RPBE gives a Co self-adatom on Co(0001) with 25 at.% Ni in the outermost layer (remark: the added element's arrangement is assumed) a distance to the nearest Co atom (at the easiest hop's saddle) of 2.21 Å, a height above the clean surface's outermost atom (at the easiest hop's saddle) of 1.74 Å, a Bader charge (at the easiest hop's saddle) of 0.09 e and a magnitude of its Hirshfeld spin moment (at the easiest hop's saddle) of 2.21 μB.